compound & symmetry & case & method & electron band mass [m₀] \\
\hline
F5Li3Na2 & I4/mmm & +3% biaxial strain in the (001) plane, other dimensions held & DFT-PBEsol & 0.77 \\
MgSn2O3 & - & sheet & DFT-r2SCAN & 0.82 \\